Simulation summary

crystal & space group & method & result \\
\hline
tetragonal CrCuAl$_{2}$ & P4/mmm & r2SCAN meta-GGA & magnitude of C$_{Q}$(Cu) 2.53 MHz; highest ν$_{NQR}$(Cu) 1.27 MHz; principal component of the electric field gradient at the aluminum site -0.02 ×10²¹ V/m² \\
Nd2SiO4Se & Pbcm & r2SCAN meta-GGA & Si–O nearest-neighbor distance 1.63 angstrom; Nd–O nearest-neighbor distance 2.47 angstrom; Nd–Se nearest-neighbor distance 2.98 angstrom \\
Eu2Ta2O7Cl2 & C2/m & r2SCAN meta-GGA & formation energy from the elements -3.0 eV atom⁻¹ \\
InGaF6 & R-3 & r2SCAN meta-GGA & effective mass of electrons 0.52 m_0 \\
monoclinic Zr$_{2}$Se$_{3}$S$_{3}$ & Pm & r²SCAN + SOC & valence-band spin splitting Δ$_{v}$ 0.00 meV; energy separation of the spin-split conduction bands 0.00 meV \\
monoclinic Ni$_{3}$Co$_{2}$Te$_{8}$ & C2/m & r2SCAN meta-GGA & tellurium 5p occupation number per atom 4.2; occupied Te 5p band centre relative to E$_{F}$ -3.54 eV \\
monoclinic Ba$_{2}$NiAs$_{2}$ & C2/m & r²SCAN+rVV10 & worst-axis ρ$_{0λ}$ 130 ×10⁻¹⁶ Ω m² \\
trigonal Cm$_{2}$O$_{3}$ & P$\bar{3}$m1 & HSE06 hybrid DFT & calculated E$_{g}$ (direct) 4.53 eV; calculated energy gap including spin-orbit interaction 3.92 eV \\
orthorhombic Sc$_{5}$ZrPt$_{6}$ & Immm & r2SCAN meta-GGA & average Bader volume of Sc 10.2 Å^3; average Bader volume of Zr 12.6 Å^3; average Bader volume of Pt 25.3 Å^3 \\
Ni12GaB5 & Immm & r2SCAN meta-GGA & interband contribution to ε$_{2}$ at 0.5 eV 117; interband contribution to ε$_{2}$ at 0.75 eV 84; interband contribution to ε$_{2}$ at 1 eV 49; interband contribution to ε$_{2}$ at 1.25 eV 33; interband contribution to ε$_{2}$ at 1.5 eV 28; interband contribution to ε$_{2}$ at 2 eV 21 \\
La5In4 & C2/m & r2SCAN meta-GGA & Drude plasma frequency 1.79 eV; RMS Fermi velocity 2.53 ×10⁵ m/s; product of electrical resistivity ρ and carrier mean free path λ 41.8 ×10⁻¹⁶ Ω m²; lowest plasma frequency ω$_{p}$ 1.60 eV; maximum plasma energy ħω_p 1.98 eV; resistivity–mean free path product along the best axis 34.3 ×10⁻¹⁶ Ω m² \\
orthorhombic Cs$_{5}$BiO & Immm & r²SCAN shifted to the HSE06 gap + SOC & calculated absorption onset energy minus bandgap 0.21 eV; direct absorption onset at α = 10 μm⁻¹ 1.64 eV; α at 589 nm (direct transitions only) 18 per μm; ideal solar cell efficiency η (thickness L = 0.5 μm, direct absorption) 9.9 % \\